Computed values

tetragonal IrAl5 (I4/mcm, tetragonal), neutral H interstitial (H_i), simulation box of 24 atoms by HSEsol -> mean density of states in a window of roughly ±0.4 eV centred on EF 0.193 states/eV per atom
trigonal Li3TbBi2(11-20) surface (P-3m1, trigonal), t_film = 9.2 Å by DFT-PBEsol -> total magnetic moment per atom 0.98 μB per atom
cubic Ga15CoN16 (Im-3m, cubic) by r2SCAN+rVV10 -> theoretical largest energy gap near the Fermi level 1.062 eV, theoretical electronic gap between occupied and empty levels 1.062 eV
BaLaO (P4/nmm), neutral La-on-Ba antisite, 24-atom cell, from the pure elements by SevenNet-0 (machine-learned potential) -> ΔEf 0.55 eV
HfPdAu2 (Pmmn), (001) surface, 15.0 Å film by hybrid DFT (HSE06) (remark: doubtful: it includes the strain energy of another functional's geometry) -> surface energy σ 1.43 J m⁻²
FePd5 (Cmmm), (010) surface, 17.2 Å film by DFT (r2SCAN) -> mean density of states in a window of roughly ±0.2 eV centred on EF 0.741 states/eV per atom, spin polarisation near the Fermi level -47.84 %, largest on-site spin moment 3.517 Bohr magnetons
PdTa2Te6 (C2/m), neutral Pd-on-Te antisite (site 3 of 3), 27-atom cell, from the pure elements by r2SCAN+SOC (remark: doubtful: it includes the strain energy of another functional's geometry) -> ΔEf 1.04 eV
orthorhombic HfCoAl2(001) surface (Cmcm, orthorhombic), t_film = 6.6 Å by HISS -> mean density of states in a window of roughly ±0.2 eV centred on EF 0.454 states/eV per atom
monoclinic Ba2YZrO6 (C2/m, monoclinic), neutral vacancy on the O sublattice (V_O) (4-fold site), simulation box of 30 atoms by r2SCAN+D3(BJ) -> mean density of states in a window of roughly ±0.4 eV centred on EF 0.639 states/eV per atom
cubic In3GaBi4 (P-43m, cubic), Ge-for-Ga substitution (Ge_Ga), site fraction 1/4 by hybrid DFT (HSE06) -> mean density of states in a window of roughly ±0.4 eV centred on EF 0.375 states/eV per atom
CrCo2Ge (Cmmm) by PET-OMat-S (machine-learned potential) -> V/N 11.8 Å³ per atom
CoGeO3 (C2/c), (001) surface, 9.9 Å film by DFT (r2SCAN) -> largest on-site spin moment 2.632 Bohr magnetons
rhombohedral Au4InGa2 (R-3m, rhombohedral) by hybrid DFT (HSE06) (remark: doubtful: it includes the strain energy of another functional's geometry) -> enthalpy of formation -0.10 eV atom⁻¹
HfAlC2 (P4/mmm), Zn substituting for Al, 1 in 8 by DFT-PBEsol -> mean density of states in a window of roughly ±0.4 eV centred on EF 0.511 states/eV per atom
rhombohedral MgCo2BiO6 (R3, rhombohedral), neutral vacancy on the Co sublattice (V_Co) (site 1 of 2), pure-element reservoirs, 40-atom supercell by MS-PBEl (remark: doubtful: it includes the strain energy of another functional's geometry) -> ΔEf 3.02 eV
rhombohedral TiCoSi4 (R-3m, rhombohedral), Ge-for-Si substitution (Ge_Si) (6-fold site), site fraction 1/16 by DFT-PBEsol -> ΔE_sub 0.63 eV
monoclinic HfSnGe2O8 (Pm, monoclinic), F-for-O substitution (F_O) (site 6 of 8), site fraction 1/32 by SevenNet-0 (machine-learned potential) -> ΔE_sub -0.36 eV
monoclinic Al2V2O7 (C2/c, monoclinic) by hybrid DFT (HSE06) (remark: doubtful) -> theoretical largest energy gap near the Fermi level 2.377 eV
cubic Ba2MgSeO6(110) surface (Fm-3m, cubic), t_film = 8.4 Å by hybrid DFT (HSE06) -> ionization potential (IP) 6.37 eV
CsRbCd2OSe2 (P-1) by SevenNet-0 (machine-learned potential) -> V/N 30.3 Å³ per atom
Sc2Se3 (R-3m), As substituting for Se (6-fold site), 1 in 21 by DFT (r2SCAN) (remark: doubtful: it includes the strain energy of another functional's geometry) -> ΔE_sub 2.07 eV
NiAg5Au2In16 (I222) by DFT (r2SCAN) -> enthalpy of formation -0.09 eV atom⁻¹
monoclinic Na2Cu2ZrS4(001) surface (C2/m, monoclinic), t_film = 19.5 Å by hybrid DFT (HSE06) -> average nearest-neighbor distance 2.459 Å, z_max − z_min of the slab's atomic positions 17.89 Å, minimum distance between any two atoms 2.269 Å
Sn6SiO8 (I-4m2), Zn substituting for Sn, 1 in 12 by SevenNet-l3i5+D3(BJ) (machine-learned potential) -> ΔE_sub 0.98 eV